DFT results

Calculations on the Nb-Al compound Nb4Al3 [P6/mmm] with r2SCAN meta-GGA (remark: metallic, and in good metals electrons carry most of the heat) yield an electronic heat conductivity λe at 300 K by the Wiedemann–Franz–Lorenz law of 15 W/m·K, a B/G ratio of 1.77, a longitudinal sound velocity of 6.73 km/s, a speed of sound (transverse waves) of 3.82 km/s, a Debye velocity of 4.25 km/s, a Debye temperature of 495 K and a minimum lattice contribution to the thermal conductivity of 1.2 W/m·K.